| Compound | Case | Method | Remark | Result |
|---|---|---|---|---|
| unmodified copper (110) | ordered monolayer of the phosphonic acid C6H7O3P (R-PO(OH)2 → RPO3H* + ½ H2, R = phenyl), molecules packed at 3.72 per nm², 1 to a cell | rev-vdW-DF2 | not checked against measurements; a thicker slab binds a little more weakly | reaction energy per molecule relative to the uncoated surface and gas-phase molecules (negative = favorable) -2.28 eV; grafting energy per unit area from the vapour onto the ungrafted surface (negative = favourable) -8.5 eV/nm² |
| pristine (110) surface of rutile GeO2 | ordered monolayer of the alcohol C18H38O (R-OH → RO* + H*, R = octadecyl, H* on a surface anion), molecules packed at 4.2 per nm², 3 to a cell | r²SCAN+rVV10 on rev-vdW-DF2 geometries | not checked against measurements; sensitive to the slab's thickness; protons moved, so the layer isn't quite the equation's product | reaction energy per molecule relative to the uncoated surface and gas-phase molecules (negative = favorable) -2.93 eV |
| 4H-SiC(0001), with one OH on each top Si atom | ordered monolayer of the aminosilane C8H21NSi (O-H* + R-SiMe2(NMe2) → O-SiMe2R* + HNMe2, R = butyl), molecules packed at 2.44 per nm², 1 to a cell | optB88-vdW on rev-vdW-DF2 geometries | not checked against measurements; on the hexagonally stacked one of this polytype's two terraces | reaction energy per molecule relative to the uncoated surface and gas-phase molecules (negative = favorable) -0.62 eV |
| unmodified tantalum (110) | ordered monolayer of the thiol C11H22S (R-SH → RS* + ½ H2, R = undec-10-enyl), molecules packed at 5.21 per nm², 2 to a cell | BEEF-vdW on rev-vdW-DF2 geometries | not checked against measurements | reaction energy per molecule relative to the uncoated surface and gas-phase molecules (negative = favorable) -2.82 eV; work function Φ of the uncoated substrate 5.01 eV |
| bare wurtzite ZnO(10-10) | ordered monolayer of the carboxylic acid C12H24O2 (R-COOH → RCOO* + H*, R = undecyl, H* on a surface anion), 2.98 molecules per nm², 1 per cell | optB88-vdW on rev-vdW-DF2 geometries | not checked against measurements | reaction energy per molecule relative to the uncoated surface and gas-phase molecules (negative = favorable) -3.61 eV |
| bare Rh(111) | ordered monolayer of the thiol C2H6S (R-SH → RS* + ½ H2, R = ethyl), 4.02 molecules per nm², 1 per cell | BEEF-vdW on rev-vdW-DF2 geometries | not checked against measurements | reaction energy per molecule relative to the uncoated surface and gas-phase molecules (negative = favorable) -1.59 eV; work function Φ of the uncoated substrate 5.35 eV |
| bare (100)-oriented TiN surface | ordered monolayer of the phosphonic acid C11H23O3P (R-PO(OH)2 → RPO3H* + ½ H2, R = undec-10-enyl), molecules packed at 4.48 per nm², 2 to a cell | optB88-vdW on rev-vdW-DF2 geometries | not checked against measurements | reaction energy per molecule relative to the uncoated surface and gas-phase molecules (negative = favorable) -4.38 eV |
| bare tetragonal SrTiO3(001), SrO-ended | ordered monolayer of the amine C10H6F17N (R-NH2 → RNH2*, R = 1H,1H,2H,2H-perfluorodecyl), molecules packed at 1.65 per nm², 1 to a cell | BEEF-vdW on rev-vdW-DF2 geometries | not checked against measurements | reaction energy per molecule relative to the uncoated surface and gas-phase molecules (negative = favorable) -1.38 eV |
| bare (100)-oriented ZrN surface | ordered monolayer of the thiol C8H18S (R-SH → RS* + ½ H2, R = octyl), molecules packed at 3.82 per nm², 2 to a cell | BEEF-vdW on rev-vdW-DF2 geometries | not checked against measurements | reaction energy per molecule relative to the uncoated surface and gas-phase molecules (negative = favorable) -2.12 eV; work function Φ of the uncoated substrate 2.70 eV |
| bare Ru(0001) | ordered monolayer of the carboxylic acid C7H5F9O2 (R-COOH → RCOO* + ½ H2, R = 1H,1H,2H,2H-perfluorohexyl), 2.27 molecules per nm², 1 per cell | rev-vdW-DF2 | not checked against measurements | reaction energy per molecule relative to the uncoated surface and gas-phase molecules (negative = favorable) -1.68 eV; grafting energy per unit area from the vapour onto the ungrafted surface (negative = favourable) -3.8 eV/nm²; work function Φ of the uncoated substrate 5.38 eV |
| Ge(111), with one H on each top Ge atom | ordered monolayer of the alkyne C6H10 (Ge-H* + R-C≡CH → Ge-CH=CHR*, R = butyl), 3.61 molecules per nm², 1 per cell | r²SCAN+rVV10 on rev-vdW-DF2 geometries | not checked against measurements | reaction energy per molecule relative to the uncoated surface and gas-phase molecules (negative = favorable) -2.26 eV |
| unmodified gold (111) | ordered monolayer of C6H6O (R-OH → RO* + ½ H2, R = phenyl), molecules packed at 3.92 per nm², 2 to a cell | optB88-vdW on rev-vdW-DF2 geometries | not checked against measurements; without the herringbone reconstruction | reaction energy per molecule relative to the uncoated surface and gas-phase molecules (negative = favorable) 0.26 eV |
| bare (10-10)-oriented GaN surface | ordered monolayer of the carboxylic acid C7HF5O2 (R-COOH → RCOO* + H*, R = pentafluorophenyl, H* on a surface anion), molecules packed at 4.06 per nm², 2 to a cell | r²SCAN+rVV10 on rev-vdW-DF2 geometries | not checked against measurements | reaction energy per molecule relative to the uncoated surface and gas-phase molecules (negative = favorable) -3.91 eV |
| bare NiAl(110) | ordered monolayer of the phosphonic acid C18H39O3P (R-PO(OH)2 → RPO3* + H2, R = octadecyl), 3.46 molecules per nm², 2 per cell | rev-vdW-DF2 | not checked against measurements; the molecules pull a cation off the surface, and may etch it | reaction energy per molecule relative to the uncoated surface and gas-phase molecules (negative = favorable) -4.25 eV; grafting energy per unit area from the vapour onto the ungrafted surface (negative = favourable) -14.7 eV/nm² |
| bare Al(111) | ordered monolayer of C6H6O (R-OH → RO* + ½ H2, R = phenyl), 4.84 molecules per nm², 2 per cell | r²SCAN+rVV10 on rev-vdW-DF2 geometries | not checked against measurements; a thicker slab binds a little more weakly | reaction energy per molecule relative to the uncoated surface and gas-phase molecules (negative = favorable) -1.41 eV |
| unmodified silver (111) | ordered monolayer of the carboxylic acid C12H24O2 (R-COOH → RCOO* + ½ H2, R = undecyl), molecules packed at 4.63 per nm², 1 to a cell | optB88-vdW on rev-vdW-DF2 geometries | not checked against measurements | reaction energy per molecule relative to the uncoated surface and gas-phase molecules (negative = favorable) -1.56 eV |
| clean hexagonal La2O3(0001) slab | ordered monolayer of the amine C4H11N (R-NH2 → RNH2*, R = butyl), molecules packed at 3.74 per nm², 2 to a cell | optB88-vdW on rev-vdW-DF2 geometries | not checked against measurements | reaction energy per molecule relative to the uncoated surface and gas-phase molecules (negative = favorable) -1.18 eV |
| α-Al2O3 (surface orientation (1-102), no adsorbates) | ordered monolayer of the thiol C6H6S (R-SH → RS* + H*, R = phenyl, H* on a surface anion), molecules packed at 2.74 per nm², 2 to a cell | BEEF-vdW on rev-vdW-DF2 geometries | not checked against measurements | reaction energy per molecule relative to the uncoated surface and gas-phase molecules (negative = favorable) -1.33 eV |
| unmodified nickel (111) | ordered monolayer of the alkyne C10H18 (R-C≡CH → RCC* + ½ H2, R = octyl), molecules packed at 3.85 per nm², 1 to a cell | r²SCAN+rVV10 on rev-vdW-DF2 geometries | not checked against measurements | reaction energy per molecule relative to the uncoated surface and gas-phase molecules (negative = favorable) -2.56 eV; work function Φ of the uncoated substrate 5.03 eV |
| unmodified platinum (111) | ordered monolayer of the carboxylic acid C9H18O2 (R-COOH → RCOO* + ½ H2, R = octyl), molecules packed at 3.75 per nm², 1 to a cell | BEEF-vdW on rev-vdW-DF2 geometries | not checked against measurements | reaction energy per molecule relative to the uncoated surface and gas-phase molecules (negative = favorable) -0.38 eV; work function Φ of the uncoated substrate 5.92 eV |
| hydroxylated monoclinic HfO2 (-111) carrying terminal OH at 2.3 nm⁻² and bridging OH at 2.3 nm⁻² | ordered monolayer of the silanetriol C12H28O3Si (O-H* + R-Si(OH)3 → O-Si(OH)2R* + H2O, R = dodecyl), molecules packed at 4.58 per nm², 2 to a cell | r²SCAN+rVV10 on rev-vdW-DF2 geometries | not checked against measurements; the silanes aren't cross-linked | reaction energy per molecule relative to the uncoated surface and gas-phase molecules (negative = favorable) -2.03 eV |
| unmodified titanium (0001) | ordered monolayer of the amine C10H6F17N (R-NH2 → RNH2*, R = 1H,1H,2H,2H-perfluorodecyl), molecules packed at 3.37 per nm², 1 to a cell | optB88-vdW on rev-vdW-DF2 geometries | not checked against measurements; r2SCAN+rVV10's magnetism here may be an artefact; without spin, though the layer may be magnetic | reaction energy per molecule relative to the uncoated surface and gas-phase molecules (negative = favorable) -2.29 eV |
| pristine (110) surface of rutile TiO2 | ordered monolayer of the carboxylic acid C12H24O2 (R-COOH → RCOO* + H*, R = undecyl, H* on a surface anion), molecules packed at 3.49 per nm², 2 to a cell | rev-vdW-DF2 | not checked against measurements; sensitive to the slab's thickness | reaction energy per molecule relative to the uncoated surface and gas-phase molecules (negative = favorable) -2.42 eV; grafting energy per unit area from the vapour onto the ungrafted surface (negative = favourable) -8.4 eV/nm² |
| bare (100)-oriented MgO surface | ordered monolayer of the alcohol C18H38O (R-OH → RO* + H*, R = octadecyl, H* on a surface anion), molecules packed at 4.55 per nm², 2 to a cell | r²SCAN+rVV10 on rev-vdW-DF2 geometries | not checked against measurements; protons moved, so the layer isn't quite the equation's product | reaction energy per molecule relative to the uncoated surface and gas-phase molecules (negative = favorable) -2.39 eV |